r2SCAN gives Ni₃S₂ (nickel subsulphide) (R32) a Bader partial charge averaged over Ni sites of 0.43 e and a Bader partial charge averaged over S sites of -0.64 e. r2SCAN predicts that the scandium chromium carbide Sc₁₂Cr₅C₁₅ (P6̄2m) has a Bader partial charge averaged over Sc sites of 1.71 e, a Bader partial charge averaged over Cr sites of 0.58 e and a Bader partial charge averaged over C sites of -1.56 e. r²SCAN+rVV10 gives Na₃Sr₃Sb₂As (P6̄2m) a Bader partial charge averaged over Na sites of 0.77 e, a Bader partial charge averaged over Sr sites of 1.38 e, a Bader partial charge averaged over Sb sites of -2.13 e and a Bader partial charge averaged over As sites of -2.18 e. r²SCAN+rVV10 predicts that the barium strontium tin bromide BaSrSnBr₆ (P4₂nm) has a Bader partial charge averaged over Ba sites of 1.58 e, a Bader partial charge averaged over Sr sites of 1.60 e, a Bader partial charge averaged over Sn sites of 1.25 e and a Bader partial charge averaged over Br sites of -0.74 e. r²SCAN+U gives Fr2NpBr6 (Fm-3m) a Bader partial charge averaged over Fr sites of 0.88 e, a Bader partial charge averaged over Np sites of 2.16 e and a Bader partial charge averaged over Br sites of -0.65 e. r2SCAN predicts that MnIr4 (I4/m) has a Bader partial charge averaged over Mn sites of 0.99 e and a Bader partial charge averaged over Ir sites of -0.25 e. r2SCAN predicts that intermetallic YScRu₄ (F4̄3m) has a Bader partial charge averaged over Y sites of 1.63 e, a Bader partial charge averaged over Sc sites of 1.58 e and a Bader partial charge averaged over Ru sites of -0.80 e. r2SCAN predicts that intermetallic Y₃Mg₂Cu₃ (P6₃/mcm) has a Bader partial charge averaged over Y sites of 1.34 e, a Bader partial charge averaged over Mg sites of 1.41 e and a Bader partial charge averaged over Cu sites of -2.28 e. r²SCAN+rVV10 predicts that K5H4Br (R-3m) has a Bader partial charge averaged over K sites of 0.79 e, a Bader partial charge averaged over H sites of -0.78 e and a Bader partial charge averaged over Br sites of -0.82 e. r2SCAN gives the yttrium palladium selenide Y₅PdSe₄ (C2/m) a Bader partial charge averaged over Y sites of 1.73 e, a Bader partial charge averaged over Pd sites of -2.30 e and a Bader partial charge averaged over Se sites of -1.59 e. r²SCAN+U+rVV10 gives W2OF8 (P2/c) a Bader partial charge averaged over W sites of 3.08 e, a Bader partial charge averaged over O sites of -1.03 e and a Bader partial charge averaged over F sites of -0.64 e. r2SCAN predicts that intermetallic Cr₂Co₃Ir₃ (Amm2) has a Bader partial charge averaged over Cr sites of 0.95 e, a Bader partial charge averaged over Co sites of 0.11 e and a Bader partial charge averaged over Ir sites of -0.75 e. r2SCAN predicts that the actinium gallium hafnium oxide AcGaHfO₅ (C2/c) has a Bader partial charge averaged over Ga sites of 1.91 e, a Bader partial charge averaged over Ac sites of 2.34 e, a Bader partial charge averaged over Hf sites of 2.72 e and a Bader partial charge averaged over O sites of -1.39 e. r2SCAN gives intermetallic CaPd₂Ag (P4/mmm) a Bader partial charge averaged over Ca sites of 1.33 e, a Bader partial charge averaged over Pd sites of -0.57 e and a Bader partial charge averaged over Ag sites of -0.20 e. r²SCAN+rVV10 gives C16H17NO4S2 (P-1) a Bader partial charge averaged over C sites of 0.29 e, a Bader partial charge averaged over H sites of 0.07 e, a Bader partial charge averaged over O sites of -1.17 e, a Bader partial charge averaged over N sites of -1.24 e and a Bader partial charge averaged over S sites of 0.06 e. r2SCAN predicts that the radium magnesium osmium hydride RaMg₂OsH₈ (P4₂/mmc) has a Bader partial charge averaged over Ra sites of 1.52 e, a Bader partial charge averaged over Mg sites of 1.67 e, a Bader partial charge averaged over Os sites of -0.20 e and a Bader partial charge averaged over H sites of -0.58 e. r²SCAN+rVV10 gives Hg2PuCl8 (P-1) a Bader partial charge averaged over Hg sites of 0.94 e, a Bader partial charge averaged over Pu sites of 2.26 e and a Bader partial charge averaged over Cl sites of -0.52 e. r2SCAN predicts that intermetallic Ga₄Bi (Imma) has a Bader partial charge averaged over Ga sites of 0.00 e and a Bader partial charge averaged over Bi sites of 0.01 e. r2SCAN gives the zirconium niobium carbide Zr₃NbC₄ (Cmmm) a Bader partial charge averaged over Zr sites of 1.99 e, a Bader partial charge averaged over Nb sites of 1.90 e and a Bader partial charge averaged over C sites of -1.97 e. r2SCAN predicts that the niobium iron phosphide NbFe₆P₄ (P6̄m2) has a Bader partial charge averaged over Nb sites of 1.37 e, a Bader partial charge averaged over Fe sites of 0.35 e and a Bader partial charge averaged over P sites of -0.87 e. r2SCAN predicts that intermetallic Sc₂Ni₄Zn₅ (Fmmm) has a Bader partial charge averaged over Sc sites of 1.61 e, a Bader partial charge averaged over Ni sites of -0.64 e and a Bader partial charge averaged over Zn sites of -0.13 e. r2SCAN predicts that intermetallic Ta₃Mo₂Mn (Cmmm) has a Bader partial charge averaged over Ta sites of 0.62 e, a Bader partial charge averaged over Mo sites of -0.62 e and a Bader partial charge averaged over Mn sites of -0.64 e. r²SCAN+rVV10 predicts that Ge₂SbTe₄ (C2/m) has a Bader partial charge averaged over Ge sites of 0.43 e, a Bader partial charge averaged over Sb sites of 0.58 e and a Bader partial charge averaged over Te sites of -0.36 e. r2SCAN predicts that intermetallic CaY₂Ni₉ (R3̄m) has a Bader partial charge averaged over Ca sites of 1.33 e, a Bader partial charge averaged over Y sites of 1.54 e and a Bader partial charge averaged over Ni sites of -0.49 e. r2SCAN predicts that the strontium ruthenium hydride Sr₂RuH₆ (Fm3̄m) has a Bader partial charge averaged over Sr sites of 1.51 e, a Bader partial charge averaged over Ru sites of 0.05 e and a Bader partial charge averaged over H sites of -0.51 e. r2SCAN gives intermetallic SrLa₂YIr (P4/mmm) a Bader partial charge averaged over Sr sites of 0.90 e, a Bader partial charge averaged over La sites of 0.66 e, a Bader partial charge averaged over Y sites of 0.63 e and a Bader partial charge averaged over Ir sites of -2.82 e. r2SCAN predicts that Li₂(OH)Cl (lithium hydroxychloride) (Pnma) has a Bader partial charge averaged over Li sites of 0.90 e, a Bader partial charge averaged over O sites of -1.47 e, a Bader partial charge averaged over H sites of 0.57 e and a Bader partial charge averaged over Cl sites of -0.89 e. r²SCAN+rVV10 predicts that the lanthanum iron silicide La₂FeSi (R3m) has a Bader partial charge averaged over La sites of 0.90 e, a Bader partial charge averaged over Fe sites of -0.63 e and a Bader partial charge averaged over Si sites of -1.17 e. r2SCAN gives intermetallic Sr₂CaCu₂ (P4/mbm) a Bader partial charge averaged over Sr sites of 1.17 e, a Bader partial charge averaged over Ca sites of 0.61 e and a Bader partial charge averaged over Cu sites of -1.48 e. r2SCAN predicts that ThHfN₂Te (P2₁/m) has a Bader partial charge averaged over Th sites of 2.38 e, a Bader partial charge averaged over Hf sites of 2.32 e, a Bader partial charge averaged over N sites of -1.75 e and a Bader partial charge averaged over Te sites of -1.20 e. r²SCAN+U gives NaBaCoF6 (P21/c) a Bader partial charge averaged over Na sites of 0.91 e, a Bader partial charge averaged over Ba sites of 1.76 e, a Bader partial charge averaged over Co sites of 1.98 e and a Bader partial charge averaged over F sites of -0.77 e. r²SCAN+rVV10 gives C₉H₂₁P (P1̄) a Bader partial charge averaged over C sites of -0.18 e, a Bader partial charge averaged over H sites of 0.00 e and a Bader partial charge averaged over P sites of 1.54 e.